Computed values

| Formula | System | Functional | Remark | Bader charge q of the zinc atom [e] | Total Bader charge on the ligands [e] | Zn atom outward displacement [angstrom] | d_min(Zn–surface) [angstrom] | Number of remaining Zn–surface bonds |
|---|---|---|---|---|---|---|---|---|
| ZnF2(110) with one added ZnF2 unit | added Zn atom (originally bonded to 5 F) carrying 1 PMe3, 1.65 nm² cell | r²SCAN+rVV10 | a state may be metastable | 1.27 | 0.37 | 0.38 | 1.90 | 3 |